With r2SCAN, we obtain for amorphous La72Ti19Y9 oxide (remark: a learned potential made the glass) a static dielectric constant of 24.4.
With r2SCAN with HSE06's shift, we obtain for Ge17Te64Se19 glass (at.%) (remark: a learned potential made the glass; this method failed a lab check: Tauc gap, between like materials) a theoretical Tauc gap of 0.776 eV.
Calculations on Si0.75Mg0.25O1.13N0.42 glass with r2SCAN+rVV10 (remark: a learned potential made the glass) yield a density of 2.735 g/cm³, a Young's modulus of 117 GPa, a mean coordination of the cations of 4.17, a mean bond length of 1.777 Å and a formation energy of -2.41 eV/atom.
With r2SCAN, we obtain for Si0.59Ta0.3La0.11O1.55N0.36 glass (remark: a learned potential made the glass) a formation energy of -2.588 eV/atom.
With r2SCAN, we obtain for Ge50As17Te9Se24 glass (at.%) (remark: a learned potential made the glass) a static dielectric constant of 20.3.
Calculations on (Ta2O5)0.342(TiO2)0.336(HfO2)0.322 glass with r2SCAN+rVV10 (remark: a learned potential made the glass) yield a density of 7.267 g/cm³, a Young's modulus of 109 GPa, a mean coordination of the cations of 5.85, a mean bond length of 1.997 Å and a formation energy of -3.24 eV/atom.
With r2SCAN+rVV10, we obtain for amorphous Hf51La37Ti12 oxide (remark: a learned potential made the glass) a density of 7.495 g/cm³, a Young's modulus of 113 GPa, a mean coordination of the cations of 6.47, a mean bond length of 2.245 Å and a formation energy of -3.73 eV/atom.
With HSE06, we obtain for 49.5Al2O3·33.9Ta2O5·16.5SiO2 glass (remark: a learned potential made the glass) a theoretical gap with tail states of 4.96 eV.
Calculations on Ge5Se63S32 glass (at.%) with r2SCAN+rVV10 (remark: a learned potential made the glass) yield a density of 3.552 g/cm³, a Young's modulus of 11.6 GPa, a mean coordination of 2.09, a mean bond length of 2.274 Å and a formation energy of 0.0533 eV/atom.
Calculations on Fe68Si11P21 glass (at.%) with r2SCAN (remark: a learned potential made the glass) yield a density of 6.746 g/cm³, a mean coordination of 11.6, a mean bond length of 2.537 Å and a formation energy of -0.151 eV/atom.
Calculations on Ge10Sb36Te54 glass (at.%) with r2SCAN with HSE06's shift (remark: a learned potential made the glass) yield a refractive index at 1550 nm of 5.001.
Calculations on Co53Fe21B26 glass (at.%) with r2SCAN (remark: a learned potential made the glass) yield a density of 7.918 g/cm³, a mean coordination of 12.0, a mean bond length of 2.388 Å and a formation energy of -0.00785 eV/atom.